Calculated properties

- cubic KCl (110)/rhombohedral RbLaSe2 (10-14) heterojunction: r2SCAN+rVV10 with HSE06 band edges VBO (KCl − RbLaSe2) -2.40 eV, CBO (KCl − RbLaSe2) 1.32 eV
- cubic SrF2 (111)/orthorhombic LaAsTe (100) heterojunction: r2SCAN+rVV10 with HSE06 band edges VBO (SrF2 − LaAsTe) -7.15 eV, CBO (SrF2 − LaAsTe) 1.46 eV
- tetragonal Pb2ZrTiO6 (110) [perovskite (100)]/cubic BaSnO3 (100) heterojunction: r2SCAN+rVV10 with HSE06 band edges VBO (Pb2ZrTiO6 − BaSnO3) 0.912 eV
- F-43m InAs(110) on F-43m CuI(110): r2SCAN+rVV10 with HSE06 band edges VBO (InAs − CuI) 0.336 eV, CBO (InAs − CuI) -1.93 eV